Computed values

compound, functional, remark, "upper-bound log10 k(p→∞) at 200 °C, with k in s⁻¹", "upper-bound log10 k(p→∞) at 300 °C, with k in s⁻¹", "upper-bound log10 k(p→∞) at 400 °C, with k in s⁻¹"
gas-phase reaction AlCl2(NHiPr) → AlCl2 + NHiPr, a collision-limit estimate on PBE0-D3(BJ), not checked against measurements, -24.2, -16.4, -11.0
gas-phase reaction ReO3Et → ReO3 + Et, a collision-limit estimate on ωB97M(2)//PBE0-D3(BJ), not checked against measurements, -16.9, -10.5, -6.1